DFT results

Task: estimate the r²SCAN+rVV10//rev-vdW-DF2 result for the splitting of adsorbed CH₃Br into adsorbed CH₃ and one bromine adatom on the nitrogen-terminated (101̄1) plane of epsilon-phase TaN (remark: not checked against measurements).
Answer: reaction energy with each species adsorbed separately -2.66 eV

Q: What does PBE0-D3(BJ)/SMD//B3LYP-D4 with no outer waters give for the complexation equilibrium [Co(H₂O)₆]²⁺ + C₆H₅O₃⁻ ⇌ [Co(C₆H₅O₃)(H₂O)₄]⁺ + 2 H₂O in water (ligand, in any protonation state: maltolate) (remark: the same calculation in ωB97M-V/SMD missed its lab check; the method's mean absolute error on like measurements is 8.8 log units)?
A: The base-10 logarithm of the binding constant K at 25 °C is 14.3.

Q: What does rev-vdW-DF2 give for the transition state for diffusion of H into the Al/Rh-terminated RhAl(110) surface (the most weakly bound atom of an adsorbed layer of 10.6 H atoms/nm² (8 per cell), with the others left on the surface, between its most stable site on the surface and that up to 2.15 Å deep) (remark: rough, as the saddle is mainly a motion of other atoms)?
A: The lower transverse-mode frequency of hydrogen in the rigid-lattice approximation is 976 cm^-1 and the higher frequency of the two H modes orthogonal to the reaction coordinate in a rigid host is 1449 cm^-1.

Q: What does ωB97X-D3(BJ) give for gaseous MoHI3?
A: The dipole moment μ is 0.47 D.

Q: What does harmonic transition-state theory on rev-vdW-DF2 give for the reaction NH3* + I* → NH2* + HI* on Al/Sc-terminated Al3Sc(111) (remark: this method missed its lab check on barriers)?
A: The lg(k_f/s⁻¹) at 200 °C, site-normalised, unit coverages is -3.7, the lg(k_f/s⁻¹) at 300 °C, site-normalised, unit coverages is -1.0, the lg(k_f/s⁻¹) at 400 °C, site-normalised, unit coverages is 0.9 and the common logarithm of the rate constant of the back reaction in s⁻¹ per site, at 300 °C and unit coverages is 10.4.

Q: What does r²SCAN give for polar orthorhombic (Pca21) HfO2 with Zr on 25% of the cation sites, with the dopants filling adjacent cation planes in turn, normal to the polar phase's c axis (stress-free, Hf24Zr8O64 cell, single domain, axis 1 the long one and 3 along the polarization as counted from fluorite) (remark: not checked against measurements)?
A: The stiffness coefficient C11 is 382 GPa, the stiffness coefficient C22 is 411 GPa, the stiffness coefficient C33 is 403 GPa, the stiffness coefficient C23 is 132 GPa, the stiffness coefficient C13 is 110 GPa and the stiffness coefficient C12 is 146 GPa.

Task: estimate the r²SCAN result for an O atom (bonded to 3 In; to 3 In and 1 Ga without the defect; 3.45 Å from the defect) at an O vacancy holding one H (charge -1; as H on metal; the missing O was bonded to 4 In; nearest metals In at 2.1 Å, In at 2.3 Å, In at 2.3 Å, In at 2.6 Å and Ga at 3.1 Å) in amorphous InGaO_x (In/Ga = 1/1) (remark: such values missed their lab check; a learned potential made the glass; it may ionize in a larger cell; metals trap two of the electrons, and in HSE06 such forms are almost never as stable as charge +1).
Answer: ¹⁷O C_Q 2.39 MHz and η_Q 0.32

Q: What does optB88-vdW//rev-vdW-DF2 give for cyclo[CH(CH₂CH₃)CH₂CH₂CH₂CH₂]* on Mo(110) (remark: the same calculation in rev-vdW-DF2 missed its lab check)?
A: The chemisorption or physisorption energy (negative if bound) is -0.87 eV and the E_f (vs. CH₄(g), H₂(g)) is 3.79 eV.

Q: What does RPBE-D3//r²SCAN+rVV10 give for AsH₃ adsorbed on Si(100)-(2×1) with one NH₂ and one H per dimer, all NH₂ on the same side of the row (coverage 0.85 per nm², intact) (remark: not checked against measurements)?
A: The E_slab+ads − E_slab − E_ads,free is -0.20 eV.

Task: estimate the HSE06 on r²SCAN geometries result for a Zn atom (bonded to 4 O; 2.45 Å from the defect) at interstitial H (charge -1; as a hydroxyl; nearest metals Ga at 2.3 Å, Ga at 2.3 Å, Zn at 2.4 Å, Zn at 2.5 Å and In at 3.2 Å) in amorphous InGaZnO4 (cooled at 270 K/ps) (remark: such values missed their lab check; a learned potential made the glass; metals trap two of the electrons, and in HSE06 such forms are almost never as stable as charge +1; includes a lasting rearrangement of the glass).
Answer: nuclear quadrupole coupling constant C_Q of ⁶⁷Zn 42.8 MHz

Q: What does optB88-vdW//rev-vdW-DF2 give for a (110)-oriented surface of orthorhombic dinickel silicide (Ni₂Si) (space group Pnma, No. 62) (outer planes as cut: Si/Si/Ni/Ni at depths of 0.0/0.2/0.4/0.7 Å, axes: 5.0 × 3.7 × 7.0 Å) (remark: not checked against measurements)?
A: The vacuum work function is 5.0 eV.
Experimentally, Ni2Si (Pnma) has a work function of 4.94 eV.

Q: What does rev-vdW-DF2 on r²SCAN+rVV10 geometries give for one Au atom on free-standing graphene with a single C vacancy (remark: not checked against measurements)?
A: The through-sheet diffusion barrier from where the atom lands is 2.62 eV.